{"formula": "Ca2MnI6", "case": "Br dopant on an I site (Br_I) in a sheet, 1 in 24", "xc": "vdW-DF-C09", "ionization energy [eV]": 6.10}
{"formula": "VRhAs", "case": "slab cut parallel to the (100) plane, about 12 Å thick, with Bi for the outermost As", "xc": "DFT (r2SCAN)", "remark": "doubtful", "work function [eV]": 3.56}
{"formula": "RuCo2Ni2Al5", "sg": "#99", "xc": "MACE-MPA-0 (machine-learned potential)", "shear modulus (Hill average) [GPa]": 95.39, "Young's modulus (Hill average) [GPa]": 242.7, "elastic constant C11 [GPa]": 268.1, "elastic constant C12 [GPa]": 138.6, "elastic constant C13 [GPa]": 127.0, "elastic constant C33 [GPa]": 277.3}
{"formula": "In2Ga3N3As2", "sg": "Cm", "case": "(010) surface, 5.4 Å film", "xc": "hybrid DFT (HSE06)", "computed smallest direct gap [eV]": 1.487}
{"formula": "SrAs2Se2S2", "sg": "#1", "xc": "TM", "volume [Å³/atom]": 26.8}
{"formula": "ordered Hg0.5Zn0.5S0.25Te0.75", "sg": "#8", "xc": "hybrid DFT (HSE06)", "computed smallest direct gap [eV]": 0.635}
{"formula": "NbRh (1 0 1) surface", "sg": "#123", "case": "6.8 Å film", "xc": "HSE12s+SOC", "work function [eV]": 4.55}
{"formula": "AgGaSeS", "sg": "Pc", "xc": "LAK", "remark": "doubtful: it includes the strain energy of another functional's geometry", "energy of mixing from AgGaS2 and AgGaSe2 in the Pna21 structure [meV/atom]": 4.932}
{"formula": "Ba2PdGe", "sg": "#160", "xc": "DFT (r2SCAN)", "volume [Å³/atom]": 39.7}
{"formula": "Ra2AsI", "sg": "#166", "case": "neutral I vacancy (V_I), 28-atom cell", "xc": "rev-vdW-DF2", "remark": "doubtful: the moment doesn't fit the electron count, so bands are partly filled on this k-mesh", "net spin moment of the cell [μB]": 0.770, "largest spin moment on one atom [μB]": 0.010}
{"formula": "RuPd7Pt", "sg": "#44", "xc": "vdW-DF2", "remark": "doubtful: the cells may be in different spin or electronic states, so their differences needn't come from the stated change", "volume [Å³/atom]": 16.9}
{"formula": "ordered In0.625Ga0.375P0.5As0.5", "sg": "#160", "xc": "DFT (r2SCAN)", "lattice constant a [Å]": 4.129, "lattice constant c [Å]": 81.23}